First-principles data

Crystal  Symmetry  Functional  Remark  net magnetization [μ_B/atom]
P5 Pr7 Te1  Cmcm, no. 63  r²SCAN  4f moments left out; the magnetic order is undecided  0.1